We ran r²SCAN + a Boltzmann size-effect model on D1a WNi4 (monocrystalline with (111) top facet, current flow in the plane of that facet and normal to [10-1], zero surface specularity) (remark: not checked against measurements; its bulk resistivity comes from a calculation that missed its lab check) and found that its 295 K resistivity of a square nanowire, 5 nm × 5 nm cross-section is 59.5 μΩ·cm, its 295 K resistivity of a square nanowire, 10 nm × 10 nm cross-section is 44.5 μΩ·cm and its 295 K resistivity of a square nanowire, 20 nm × 20 nm cross-section is 37.1 μΩ·cm. When the reaction La-O-H* + TiCl4 → La-O-TiCl3* + HCl (next cycle's ligand exchange; following O-H* + LaCp3 → O-La(C5H5)2* + CpH and then O-La(C5H5)2* + H2O → O-La(C5H5)(OH)* + CpH and then O-La(C5H5)(OH)* + H2O → O-La(OH)2* + CpH; the grafted La is bonded to two O and two OH of the surface) on α-cristobalite SiO2(101) with a single-silanol density of 4.9 nm⁻² (1.63 nm² supercell) is calculated with RPBE//r²SCAN+rVV10 (remark: not checked against measurements; the starting surface has a lower form), the ΔE_ads of the pre-reaction complex (negative when bound) is -0.76 eV, the E(separated products) − E(separated reactants) is -0.55 eV, the energy of the separated products relative to the separated reactants for the best site identified is -0.19 eV, the ΔE_rxn from separated reactants to products still adsorbed on the surface is -0.46 eV and the desorption energy E_des of the gaseous product is -0.09 eV. When a Si dangling bond (backed by three C) with added NH2 near the interface of Al2O3 on 4H-SiC(0001) (interface 1 (Al2O3 on the silicon face, (0001), of 4H-SiC), 0.9 Å into the 4H-SiC) is calculated with DFT-r2SCAN (remark: one site in one model; shallow levels aren't counted; a lower structure may be missing; the passivant also bonds to other atoms; its depth differs with its charge), the lowest-energy charge state throughout the 4H-SiC gap is 0.00 e. We ran ωB97M-V//ωB97X-D3(BJ) on the gas-phase silylation Ni(dmap)2 + Si2H6 → Ni(SiH3)(dmap) + SiH3OCH(CH2N(CH3)2)(CH3) (dmap: 1-dimethylamino-2-propoxide) (remark: not checked against measurements; the saddle lies below the separated products; part of the path wasn't followed, so the barrier may be higher) and found that its triplet-path TS enthalpy at 298 K with respect to infinitely separated reactants is 17.8 kJ/mol.